Simulation summary

Crystal & Space group & System & Method & Nearest-neighbor distance averaged over all atoms [Å] & Film thickness t from the outermost nuclear positions [Å] & Shortest interatomic distance [Å] \\
\hline
La3Ni2Ge2 & Immm & (100) surface, 6.4 Å film & r²SCAN & 2.626 & 4.341 & 2.275 \\
As1 Cd4 I1 Se2 (1 0 0) surface & I-42m & 12.4 Å film & HSE & 2.598 & 10.44 & 2.460 \\
Ca1 Fe1 Sn3 (1 0 0) surface & I4mm & 4.7 Å film & GGA-PBEsol & 2.672 & 3.606 & 2.518 \\
Ba1 Co1 Si2 (1 0 0) surface & Pmmn & 9.7 Å film & r²SCAN & 2.532 & 8.678 & 2.243 \\
F6 Re1 Zn1 (11-20) surface & R-3 & 12.9 Å film & r²SCAN & 1.944 & 12.01 & 1.895 \\
S1 Zn2 Zr4 (1 0 0) surface & C2/m & 4.4 Å film & r²SCAN & 2.537 & 2.869 & 2.413 \\
Pt1 Sn1 Te1 (1 0 0) surface & Pca2$_1$ & 6.5 Å film & r²SCAN & 2.580 & 4.958 & 2.524 \\
Zr4AlAs & P4/mcc & (101) surface, 8.4 Å film & r²SCAN & 2.758 & 6.994 & 2.694 \\